Simulation summary

## CrMoNi₈ (P4/m)
DFT (PBEsol) results
formation enthalpy: -0.06 eV/atom

## K3BO3 (P63/m)
DFT (PBEsol) results
formation enthalpy: -1.96 eV/atom

## B11 TiAu
PET-OMAD-S (machine-learned potential) results
formation enthalpy: -0.48 eV/atom

## BiTaO4 (Cmc21)
DFT (PBEsol) results
formation enthalpy: -2.27 eV/atom

## In2AlGa2P4As (Cm)
DFT-LDA results
remark: doubtful: it includes the strain energy of another functional's geometry
formation enthalpy: -0.34 eV/atom

## Y₃Lu₃WO₁₂ (R3)
r2SCAN+D3(BJ) results
formation enthalpy: -3.66 eV/atom

## Ir₃Si₂ (P3̄m1)
HSE06 hybrid DFT results
remark: doubtful: it includes the strain energy of another functional's geometry
formation enthalpy: -0.81 eV/atom

## SrPtAl₂ (R3m)
HSE06 hybrid DFT results
remark: doubtful: it includes the strain energy of another functional's geometry
formation enthalpy: -0.83 eV/atom

## CuSn2As3 (Cc)
r2SCAN+SOC results
formation enthalpy: -0.11 eV/atom

## WMo₃ (Cmmm)
rev-vdW-DF2 results
formation enthalpy: 0.00 eV/atom

## SrMgAuSi2 (I-4m2)
HSE06 hybrid DFT results
formation enthalpy: -0.47 eV/atom

## CaAg₂AlS₄ (I4̄2m)
DFT (PBEsol) results
formation enthalpy: -0.90 eV/atom

## LaZrPd2Sb2 (P-3m1)
HSE06 hybrid DFT results
formation enthalpy: -1.16 eV/atom

## TaAg₂ (Cmcm)
optPBE-vdW results
formation enthalpy: 0.42 eV/atom

## CdSc₃N (Pm3̄m)
r2SCAN meta-GGA results
formation enthalpy: -1.14 eV/atom

## LaAuZn₂Ge (I4mm)
PET-OMat-S (machine-learned potential) results
formation enthalpy: -0.60 eV/atom

## RbNa₂YCl₆ (R3)
DFT-LDA results
formation enthalpy: -2.23 eV/atom

## Ag2GeS3 (Cc)
DFT-LDA results
remark: doubtful: it includes the strain energy of another functional's geometry
formation enthalpy: -0.25 eV/atom
expt.: Ag2GeS3 (Cmc21): formation enthalpy = -198 kJ/mol (298 K, EMF)

## W3HfSe4Te4 (Pmm2)
HSE06 hybrid DFT results
remark: doubtful: it includes the strain energy of another functional's geometry
formation enthalpy: -0.49 eV/atom

## Ga₂Se₃ (Cm)
HSE06 hybrid DFT results
formation enthalpy: -0.70 eV/atom
expt.: Ga2Se3 (cubic, F-43m): formation enthalpy = -408.8 kJ/mol (298 K)

## In₂PbGeI₄Br₂ (Cm)
r2SCAN+rVV10 results
formation enthalpy: -0.79 eV/atom

## SrIr2In2 (I4/mmm)
r2SCAN+rVV10 results
formation enthalpy: -0.40 eV/atom

## RbK₃Na₂Sb₂ (P3m1)
DFT (PBEsol) results
formation enthalpy: -0.43 eV/atom

## Cu₄SnAs₁₀ (R3m)
r2SCAN meta-GGA results
formation enthalpy: 0.00 eV/atom